Calculated properties

| formula | system | theory | remark | net s spin on the atom (in its PAW sphere) [electrons] | net p spin on the atom (in its PAW sphere) [electrons] | net d spin on the atom (in its PAW sphere) [electrons] |
|---|---|---|---|---|---|---|
| amorphous Ga-Zn oxide (Ga:Zn = 1:1) | Zn atom (neighbours O at 1.86, 1.92 and 1.96 Å; H at 1.77 Å; nearest metal Zn at 3.06 Å; 1.77 Å from the defect) at interstitial H (charge 0; as H on metal; nearest metals Zn at 1.8 Å, Zn at 1.9 Å, Zn at 3.0 Å, Ga at 3.2 Å and Zn at 3.3 Å) | HSE06 on r2SCAN geometries | a learned potential made the glass; the structure isn't a minimum in HSE06; this form is never the stable one in HSE06 | -0.008 | 0.024 | 0.056 |
| a-Ga2O3 | Ga atom (neighbours O at 1.87, 1.90 and 1.90 Å; H at 1.72 Å; nearest metal Ga at 2.89 Å; 1.57 Å from the defect) at an O vacancy holding one H (charge 0; as H on metal; the missing O was bonded to 3 Ga; nearest metals Ga at 1.6 Å, Ga at 2.0 Å, Ga at 2.1 Å, Ga at 3.3 Å and Ga at 3.4 Å) | r2SCAN | a learned potential made the glass; this form is never the stable one in HSE06 | 0.030 | 0.029 | 0.014 |